DFT results

With r²SCAN, we obtain for L12 LuPt₃ a states at Fermi level with spin-orbit coupling of 0.72 per eV per atom and a cohesive energy with spin-orbit coupling of 5.99 eV/atom.

Calculations on Ta₂Ir₂AlSb (I4̄2d) with r²SCAN yield an electron mass (in the ab plane) of 0.28 m_e and an electron mass (along c) of 0.45 m_e.